Calculated properties

r²SCAN+rVV10 predicts that FHIK (space group Cm) has a nearest-neighbour H–F distance of 0.97 angstrom, a nearest-neighbour H–I distance of 2.28 angstrom and a nearest-neighbour K–F distance of 2.68 angstrom. r²SCAN predicts that Y2Cu4Ga3Al (space group P-4m2) has a CIELAB lightness of 75, an a* value of 16, a CIE b* of 8 and a CIE 1976 a,b chroma of 18. r²SCAN predicts that Ir$_7$Zr (space group Fm-3m) has a volume of 14.8 Å³ per atom. r²SCAN gives AuO$_6$Yb$_3$ (space group P-1) an average volume of ytterbium atoms by Bader partitioning of 12.1 Å^3, an average volume of gold atoms by Bader partitioning of 17.0 Å^3 and an average volume of oxygen atoms by Bader partitioning of 12.7 Å^3. HSE gives Cu$_2$ScTe$_3$ (space group P2$_1$/m) a computed bandgap of 0.00 eV. r²SCAN predicts that CoPdSc$_3$ (space group Fmmm) has an unscreened intraband plasma energy of 1.99 eV, a minimum Drude plasma frequency over polarization directions of 1.71 eV, a lowest plasmon energy of 11.95 eV, a solar absorptance of an opaque sample of 46 %, a daylight transmittance of a 10 nm film of 27 % and a width of the hyperbolic region of 0.00 eV. r²SCAN gives CuFe$_2$Zn (space group Cmm2) an average volume of iron atoms by Bader partitioning of 11.9 Å^3, an average volume of copper atoms by Bader partitioning of 12.3 Å^3 and an average volume of zinc atoms by Bader partitioning of 12.5 Å^3. r²SCAN predicts that MgRh2Ge (space group P4/mmm) has a product of resistivity and electron mean free path along the least favourable axis of 29.9 ×10⁻¹⁶ Ω m². r²SCAN+rVV10 shifted to the HSE06 gap gives BrCl$_3$HgRb$_2$ (space group Immm) a computed absorption edge offset above E$_g$ of 1.50 eV, an energy at which direct absorption first reaches 10 per micrometre of 3.80 eV, a direct optical absorption coefficient α at λ = 589 nm of 0.00 per μm and a η$_{max}$ of an ideal 0.5 μm thick solar cell (direct transitions only) of 0.4 %. r²SCAN+U predicts that CoFeO(BO3) warwickite (space group Pnma) has a formation energy of -1.94 eV/atom. r²SCAN predicts that InIrSr (space group C2/m) has an imaginary part of the interband dielectric function at 0.5 eV of 35, an imaginary part of the interband dielectric function at 0.75 eV of 22, an imaginary part of the interband dielectric function at 1 eV of 19, an imaginary part of the interband dielectric function at 1.25 eV of 16, an imaginary part of the interband dielectric function at 1.5 eV of 15 and an imaginary part of the interband dielectric function at 2 eV of 18. r²SCAN predicts that Fe$_2$Ga$_3$ (space group P-3m1) has an imaginary part of the interband dielectric function at 0.5 eV of 34, an imaginary part of the interband dielectric function at 0.75 eV of 25, an imaginary part of the interband dielectric function at 1 eV of 24, an imaginary part of the interband dielectric function at 1.25 eV of 24, an imaginary part of the interband dielectric function at 1.5 eV of 26 and an imaginary part of the interband dielectric function at 2 eV of 20. r²SCAN predicts that O$_6$Pr$_2$RhSc (space group P2$_1$/c) has a nearest-neighbour Rh–O distance of 2.05 angstrom, a nearest-neighbour Sc–O distance of 2.07 angstrom and a nearest-neighbour Pr–O distance of 2.38 angstrom. r²SCAN predicts that lithium niobate (LiNbO$_3$) (space group P4mm) has a niobium 4d occupation number per atom of 2.6, a DOS-weighted average of E − E$_{VBM}$ over occupied Nb 4d states of -3.62 eV, an oxygen 2p occupation number per atom of 4.9 and a DOS-weighted average of E − E$_{VBM}$ over occupied O 2p states of -2.23 eV. r²SCAN with spin–orbit coupling predicts that Ba4N2HCl (space group R-3m) has a spin splitting ΔE$_{VB}$ of 0.00 meV, a valence-band spin-splitting constant of 0.00 eV Å, a CB spin splitting of 0.00 meV and a spin-splitting coefficient α for conduction electrons of 0.00 eV Å. r²SCAN predicts that barium hexafluorotitanate (BaTiF$_6$) (space group R-3m) has a barium 5p occupation number per atom of 6.0, a DOS-weighted average of E − E$_{VBM}$ over occupied Ba 5p states of -8.45 eV, a titanium 3d occupation number per atom of 1.7, a DOS-weighted average of E − E$_{VBM}$ over occupied Ti 3d states of -2.82 eV, a fluorine 2p occupation number per atom of 5.6 and a DOS-weighted average of E − E$_{VBM}$ over occupied F 2p states of -1.63 eV.